Simulation summary

| Formula | Symmetry | Case | Method | Result |
|---|---|---|---|---|
| awaruite (Ni3Fe) | - | Rh incorporated on the Fe sublattice, substitution level 1/8 | r2SCAN | substitutional energy 0.84 eV |
| Sc4TiAl3 | P4/mmm, no. 123 | - | PBEsol+DMFT | largest persistent d-electron local moment in the paramagnet 1.923 μB; maximum instantaneous local moment of a d shell 2.319 μB |
| GaAlBN3 | Cc, no. 9 | - | HSE06 | unit cell dimension a 8.827 angstrom; cell length b 5.109 angstrom; c-axis length 5.565 angstrom |
| distrontium stannate (Sr2SnO4) | Cmce, no. 64 | Ta incorporated on the Sn sublattice, substitution level 1/4 | PET-OMat-S+D3(BJ) (machine-learned potential) | substitutional energy -3.44 eV |